Simulation summary

compound, symmetry, theory, result, experiment
B₂O₃, I2₁3, hybrid DFT (HSE06), calculated minimum direct band gap 8.53 eV; density 0.53 g cm⁻³, "B2O3 (amorphous, vitreous): density = 1.81 g/cm³"
LiGeI₃, R3m, r²SCAN+D4, calculated minimum direct band gap 1.99 eV, -
AgAlSnSe₄, I4̄, HSEsol, calculated minimum direct band gap 2.07 eV; density 5.12 g cm⁻³; energy relative to competing phases 7 meV/atom, -
CoMn3Te4, P-42m, hybrid DFT (HSE06), calculated minimum direct band gap 1.96 eV, -
KAlSiS4, I-4, DFT (r2SCAN), calculated minimum direct band gap 4.14 eV, -
LiLaO2, I41/amd, hybrid DFT (HSE06), calculated minimum direct band gap 4.37 eV, -
ordered Cs₀.₂K₀.₈Cl, I4/mmm, r²SCAN+rVV10, calculated minimum direct band gap 5.50 eV, -
TiICl₂, C2/m, r²SCAN+U, calculated minimum direct band gap 1.75 eV, -